{"formula": "NaTi4O8", "sg": "#2", "xc": "HSE06", "calculated band gap [eV]": 1.04}